Within r2SCAN, ordered Cs1.5K0.5TcO4 [C2/m] is found to have an effective density of valence states at 300 K of 3.4e+20 per cm³ and a distance to the next valence band of its spin of 0.02 eV.
Tl2BiAsTe4 [P2/m] was studied in r2SCAN+rVV10, where its mean Bader basin volume (Tl) equals 31.4 Å³, its mean Bader basin volume (Bi) equals 26.5 Å³, its mean Bader basin volume (As) equals 21.4 Å³ and its mean Bader basin volume (Te) equals 37.5 Å³.
Within r2SCAN, ScHf2B6 (scandium hafnium boride) [P6/mmm] is found to have an interband ε2 (0.5 eV) of 5.7, an interband ε2 (0.75 eV) of 7.3, an interband ε2 (1 eV) of 5.5, an interband ε2 (1.25 eV) of 7.1, an interband ε2 (1.5 eV) of 10 and an interband ε2 (2 eV) of 14.
Within r2SCAN, La2Rh2H5 (lanthanum rhodium hydride) [Imma] is found to have a formation energy of -0.6 eV/atom.
Within r2SCAN, the La-Au-Zn compound LaAuZn [P6_3/mmc] is found to have a colour CIELAB (L*) of 83, a colour CIELAB (a*) of 1, a colour CIELAB (b*) of 12 and a colour CIELAB (C*) of 12.
Within r2SCAN, Zr3GaO (zirconium gallium oxide) [Cmcm] is found to have a shear modulus of 77.4 GPa, a Young's modulus of 199 GPa, a Poisson ratio of 0.28, a density of 7.04 g/cm³, a hydrostatic bulk modulus of 152 GPa and a universal anisotropy index of 0.92.
Within r2SCAN+rVV10, RbCaSbCl6 [P312] is found to have an electron density of states mass of 1.9 m_e, an effective density of conduction states at 300 K of 6.7e+19 per cm³, a distance to the next conduction band of 0.27 eV, a hole mass of 13 m_e, a hole density of states mass of 14 m_e and an effective density of valence states at 300 K of 1.3e+21 per cm³.
Within r2SCAN+rVV10, RbLuZnTe2S [Cmcm] is found to have an electron mass (along a) of 0.25 m_e, an electron mass (along c) of 0.62 m_e and an electron mass (along b) of 1.1 m_e.
Within r2SCAN, Sr3Pt3Ge (strontium platinum germanide) [C2/m] is found to have a volume of 25 Å³/atom.
Ni3AgSb8 (nickel silver antimonide) [R-3] was studied in r2SCAN, where its absorption of a small sphere in water (400 to 700 nm) equals 9.8 μm²/μm³ and its absorption of a small sphere in water (700 to 1350 nm) equals 3.1 μm²/μm³.
Within r2SCAN, LaYCu2O2S2 [P4mm] is found to have an elastic constant (C11) of 192 GPa, an elastic constant (C12) of 50.1 GPa, an elastic constant (C13) of 63.0 GPa, an elastic constant (C33) of 122 GPa, an elastic constant (C44) of 21.5 GPa and an elastic constant (C66) of 48.4 GPa.
Y2GeSe4 [Fd-3m] was studied in r2SCAN+rVV10, where its nearest neighbours (Ge–Se) equals 2.67 Å and its nearest neighbours (Y–Se) equals 2.86 Å.
Na3Mn2TiSe6 (sodium manganese titanium selenide) [C2/m] was studied in r2SCAN, where its magnetic moment equals 0.8 μB/atom.
Within r2SCAN+U, TlSrPuBr6 (thallium strontium plutonium bromide) [P-31c] is found to have an electrons per atom (filled shells, Tl 6s) of 2.0, a band centre from the valence band top (filled shells, Tl 6s) of -3.75 eV, an electrons per atom (filled shells, Tl 6p) of 0.7, an electrons per atom (filled shells, Pu 6d) of 1.9, an electrons per atom (filled shells, Pu 5f) of 5.2 and a band centre from the valence band top (filled shells, Pu 5f) of -0.56 eV.
the Mg-Rh-Al compound MgRh5Al4 [P4/mmm] was studied in r2SCAN, where its unscreened plasma energy of free electrons equals 4.45 eV, its least unscreened plasma energy over polarisations equals 4.09 eV, its lowest plasmon equals 19.30 eV, its plasmonic quality −ε1/ε2 at 633 nm equals 0.04, its sunlight absorbed by an opaque piece equals 45 % and its daylight through a 10 nm film equals 28 %.
low-temperature Co3Sn2 was studied in r2SCAN, where its mean Bader basin volume (Co) equals 12.7 Å³ and its mean Bader basin volume (Sn) equals 19.3 Å³.
Sr2AgF6 (strontium silver fluoride) [Cmce] was studied in r2SCAN, where its mean spins with what they induce (Ag) equals 1 μB.
Within HSE06, Na2LuMoO4(PO4) [Ibca] is found to have a calculated band gap of 5.7 eV.
Within r2SCAN, Rb2MnH5 (rubidium manganese hydride) [P4/mmm] is found to have a distance to the next valence band of its spin of 2.86 eV.
SrAl3CmO7 [Cmm2] was studied in r2SCAN, where its distance to the next valence band of its spin equals 0.01 eV.
Within r2SCAN, Fe2Ge (iron germanide) [Pnma] is found to have a shear modulus of 47.8 GPa, a Young's modulus of 126 GPa, a Poisson ratio of 0.31, a density of 8.03 g/cm³, a hydrostatic bulk modulus of 105 GPa and a universal anisotropy index of 2.4.
Within r2SCAN, the Ir-Zn-Sn compound IrZnSn [P4/nmm] is found to have a states at the Fermi level of 0.27 per eV per atom.
Within r2SCAN, HfZrNiP (hafnium zirconium nickel phosphide) [P2_1/m] is found to have a plasma frequency of 2.98 eV, a rms Fermi velocity of 3.49 ×10⁵ m/s, a resistivity times mean free path of 21.2 ×10⁻¹⁶ Ω m², a lowest plasma frequency of 1.81 eV, a highest plasma frequency of 4.21 eV and a resistivity times mean free path along best axis of 11.8 ×10⁻¹⁶ Ω m².
SrRhSi3 (strontium rhodium silicide) [I4mm] was studied in r2SCAN, where its electrons per atom (filled shells, Rh 4d) equals 8.5, its band centre from the Fermi level (filled shells, Rh 4d) equals -3.14 eV, its electrons per atom (filled shells, Si 3p) equals 2.8 and its band centre from the Fermi level (filled shells, Si 3p) equals -3.46 eV.